Computed values

r2SCAN predicts that a substitutional In impurity at the Nb site in niobium(II) sulfide (NbS) in P3m1 (1 in 18) has a length of lattice vector a of 3.311 Å, a c of 3.356 Å, an average distance from the impurity site to the 6 nearest atoms of 2.637 Å and a per-atom volume change ΔV/V_0 of 1.959 %.

PBEsol predicts that the (1 1 0) SrCa2Au surface in P4mm (10.6 Å film) has a WF of 2.78 eV.

GAM gives a substitutional Sn impurity at the Pb site (next to 5 S and 1 Se) in Pb3S2Se in P4/mmm (1 in 12) (remark: doubtful: it includes the strain energy of another functional's geometry) a substitution energy E_sub of 0.09 eV.

WC predicts that a neutral native Y interstitial in barium yttrium oxide (BaY2O4) in Fd-3m (28-atom cell) (remark: doubtful) has a total magnetic moment per cell of 0.000 Bohr magnetons and a largest single-site spin moment (m_max) of 0.000 Bohr magnetons.

SevenNet-0 (machine-learned potential) predicts that Pt2NiCuAl6 in Cm has a lowest optical phonon frequency at Γ (imaginary shown as negative) of 74.01 cm⁻¹.

r2SCAN predicts that a substitutional Ga impurity at the Ni site in CrB-type nickel monoboride (1 in 12) has a substitution energy E_sub of 2.81 eV.

HSE06 predicts that the (001) surface of NaSnF2Br in P21/m (7.7 Å film) (remark: doubtful: it includes the strain energy of another functional's geometry) has a surface energy of 0.17 J m⁻².

LDA predicts that a neutral Se vacancy (3-fold site) in a sheet of YHSe2 (32-atom cell, from the pure elements) (remark: doubtful: it includes the strain energy of another functional's geometry) has a ΔE_f of 1.46 eV.

HSE06 gives Ti2ZrCoRh2 in I4mm a calculated band gap E_g of 0.00 eV.

LDA predicts that CrCoPt2 in I4/mmm (remark: not the ground state; doubtful: it includes the strain energy of another functional's geometry) has a formation energy of -0.03 eV/atom.

PBEsol gives Nb5Co in P4/mmm a cell volume per atom of 16.2 Å³ per atom.

HSE06 predicts that the (1 1 0) MgRhNiIn surface in F-43m (4.4 Å film) has a near-Fermi-level density of states (DOS, window half-width ≈ 0.2 eV) of 0.410 states/eV per atom.